Computed values

LiTl$_{2}$HgBr$_{5}$ (space group Cmc2$_{1}$, no. 36) by r2SCAN+rVV10 → quadrupole coupling size (Hg) 117 MHz, highest NQR line (Hg) 61.8 MHz
Sr$_{8}$IrAu$_{2}$ (space group C2/m, no. 12) by r2SCAN+rVV10 → quadrupole coupling size (Au) 56.7 MHz, highest NQR line (Au) 28.7 MHz
Rb3Na2IrO6 (space group C2/m) by r²SCAN → quadrupole coupling size (Ir) 126 MHz, highest NQR line (Ir) 66.8 MHz
BaAuN (space group C2/m) by r2SCAN+rVV10 → quadrupole coupling size (Au) 246 MHz, highest NQR line (Au) 124 MHz
MoPd$_{5}$Au$_{2}$ (space group I4/mmm, no. 139) by r²SCAN → quadrupole coupling size (Au) 26.0 MHz, highest NQR line (Au) 13.0 MHz
MgHg$_{2}$Cl$_{6}$ (space group P-1, no. 2) by r2SCAN+rVV10 → quadrupole coupling size (Hg) 351 MHz, highest NQR line (Hg) 176 MHz
La$_{3}$Ru$_{2}$Au (space group P4/mmm, no. 123) by r²SCAN → quadrupole coupling size (Au) 27.5 MHz, highest NQR line (Au) 13.8 MHz
La$_{2}$NiIr (space group P2$_{1}$/m, no. 11) by r²SCAN → quadrupole coupling size (Ir) 314 MHz, highest NQR line (Ir) 171 MHz
BaIrSn (space group C2/m, no. 12) by r²SCAN → quadrupole coupling size (Ir) 522 MHz, highest NQR line (Ir) 265 MHz
LiCm$_{2}$OsO$_{6}$ (space group P2$_{1}$/c, no. 14) by r²SCAN → quadrupole coupling size (Os) 69.0 MHz, highest NQR line (Os) 35.8 MHz
Sr5Pd2Au (space group I4/mcm) by r²SCAN → quadrupole coupling size (Au) 215 MHz, highest NQR line (Au) 107 MHz
CaIrZnGe (space group R3m, no. 160) by r²SCAN → quadrupole coupling size (Ir) 419 MHz, highest NQR line (Ir) 209 MHz
NbAu$_{2}$ (space group P6/mmm, no. 191) by r²SCAN → quadrupole coupling size (Au) 154 MHz, highest NQR line (Au) 76.9 MHz
LaAu$_{2}$Sb (space group Pmmn, no. 59) by r²SCAN → quadrupole coupling size (Au) 234 MHz, highest NQR line (Au) 122 MHz
calcium nickel nitride (CaNiN) (space group P4/mmm, no. 123) by r²SCAN → quadrupole coupling size (Ni) 10.1 MHz, highest NQR line (Ni) 5.03 MHz, field gradient Vzz (N) -1.97 ×10²¹ V/m², field gradient's asymmetry (N) 0.00, quadrupole coupling size (N) 0.975 MHz, highest NQR line (N) 0.731 MHz
BaAu$_{2}$As$_{4}$ (space group Fddd, no. 70) by r2SCAN+rVV10 → quadrupole coupling size (Au) 836 MHz, highest NQR line (Au) 418 MHz
ScPdPtAu (space group I-4m2, no. 119) by r²SCAN → quadrupole coupling size (Au) 310 MHz, highest NQR line (Au) 155 MHz
SrIrPdGaSn (space group P4/nmm, no. 129) by r²SCAN → quadrupole coupling size (Ir) 93.0 MHz, highest NQR line (Ir) 46.5 MHz
HfIrCu (space group Cmcm, no. 63) by r²SCAN → quadrupole coupling size (Ir) 184 MHz, highest NQR line (Ir) 92.0 MHz
TiV$_{2}$Au (space group Ama2, no. 40) by r²SCAN → quadrupole coupling size (Au) 15.8 MHz, highest NQR line (Au) 9.11 MHz
La$_{2}$Pt$_{3}$AuSi$_{4}$ (space group P-4m2, no. 115) by r²SCAN → quadrupole coupling size (Au) 123 MHz, highest NQR line (Au) 61.6 MHz
SrIrO$_{4}$ (space group Pbcm, no. 57) by r²SCAN → quadrupole coupling size (Ir) 1029 MHz, highest NQR line (Ir) 518 MHz
SrAu3Bi3 (space group P63/m) by r2SCAN+rVV10 → quadrupole coupling size (Au) 292 MHz, highest NQR line (Au) 148 MHz
BaAg$_{2}$AuZn (space group Imm2, no. 44) by r²SCAN → quadrupole coupling size (Au) 170 MHz, highest NQR line (Au) 86.2 MHz
Ba2PdAuAl4 (space group Amm2) by r²SCAN → quadrupole coupling size (Au) 270 MHz, highest NQR line (Au) 142 MHz
KIrCl$_{2}$F$_{4}$ (space group P4$_{2}$/mcm, no. 132) by r²SCAN → quadrupole coupling size (Ir) 785 MHz, highest NQR line (Ir) 393 MHz
SrIrO$_{3}$ (space group R-3c, no. 167) by r²SCAN → quadrupole coupling size (Ir) 137 MHz, highest NQR line (Ir) 68.3 MHz
SrIrCuSi$_{2}$ (space group I-4m2, no. 119) by r²SCAN → quadrupole coupling size (Ir) 270 MHz, highest NQR line (Ir) 135 MHz
PdHg (space group P2$_{1}$3, no. 198) by r²SCAN → quadrupole coupling size (Hg) 145 MHz, highest NQR line (Hg) 72.4 MHz
LaIr2Zn2B (space group P4/mmm) by r²SCAN → quadrupole coupling size (Ir) 367 MHz, highest NQR line (Ir) 192 MHz
LaAu$_{2}$ZnGe (space group I-4m2, no. 119) by r²SCAN → quadrupole coupling size (Au) 154 MHz, highest NQR line (Au) 77.3 MHz
Mg$_{2}$AuZn (space group Cmcm, no. 63) by r²SCAN → quadrupole coupling size (Au) 77.7 MHz, highest NQR line (Au) 39.0 MHz